DFT results

| crystal | space group | system | theory | result |
|---|---|---|---|---|
| K2Ca2AsP | P4mm | - | MACE-MPA-0 (machine-learned potential) | volume per atom 32 Å3/atom |
| NaI | Fm-3m | -1.2% biaxial strain in the (001) plane | MACE-MPA-0 (machine-learned potential) | strain energy 1.053 meV per atom; mean in-plane stress σ∥ (positive = tensile) -0.417 GPa |
| Al2O3 (aluminum oxide) | R3m | - | rigid-ion Morse (force field) | energy relative to the R-3c phase 120.9 meV per atom |
| WMoN2 | P-6m2 | (0001) biaxial strain, ε = -1% | DFT (PBE) | wavenumber of the lowest-lying optical phonon at the Brillouin zone centre (negative if imaginary) 111.5 cm-1 |
| GaS (gallium(II) sulfide) | - | ultrathin sheet | HSE06@PBE | electron affinity 3.3 eV |
| LiCa3MgB3N6 | R-3m | +2.4% biaxial strain in the (0001) plane | BLYP | strain energy 8.427 meV per atom; mean in-plane stress σ∥ (positive = tensile) 4.262 GPa |
| Hf2ZrVS8 | P-3m1 | - | vdW-DF-cx | calculated band gap 0.0 eV |
| MgCdTe2 | R3m | - | DFT (PBEsol) | average electron effective mass 0.11 mₑ |